Calculated properties

Calculations on SnGe₂Si₂ (100) (C2/m, No. 12) (10.1 Å film, hydrogen-capped) with hybrid DFT (HSE06) yield a theoretical energy gap of 1.44 eV.

With PET-MAD-S 1.6 (machine-learned potential), we obtain for Fr₉Bi₂Sb (Immm, No. 71) (remark: doubtful: it relaxed to a cell whose proportions differ from the given one's by over 8%) a V/N of 59.4 Å^3/atom.

Calculations on WRuB₄ (P6̄m2, No. 187) with hybrid DFT (HSE06) yield a theoretical energy gap of 0.00 eV.

Calculations on InAu₂SbBi₂ (Cm, No. 8) with DFT (r2SCAN) (remark: doubtful: it relaxed to a cell whose proportions differ from the given one's by over 8%) yield a density of electronic states g(E) within roughly 0.4 eV on either side of the Fermi level of 0.435 states/eV per atom, a modulus of rigidity (Hill average) of 5.51 GPa, an E_VRH of 16.09 GPa, a Poisson's ratio (Hill) of 0.461, a speed of sound (longitudinal, polycrystalline) of 2.661 km/s and a S-wave velocity of the polycrystalline material of 0.718 km/s.

Calculations on HfCuSiAs (P4/nmm, No. 129) with DFT (r2SCAN) yield a V/N of 15.9 Å^3/atom.

Calculations on Cd substituting for Ga (next to 6 Ga and 6 Ti) in Ti3TaGa2N2 (P3m1) (1 in 8) with hybrid DFT (HSE06) yield a substitutional energy of 1.14 eV.

Calculations on hexagonal Ni₃Sn with HSE03 yield a density of electronic states g(E) within roughly 0.2 eV on either side of the Fermi level of 0.368 states/eV per atom.

With hybrid DFT (HSE06), we obtain for O substituting for C (site 1 of 6) in TiHf4NbC6 (P3m1) (1 in 24) a density of electronic states g(E) within roughly 0.4 eV on either side of the Fermi level of 0.150 states/eV per atom.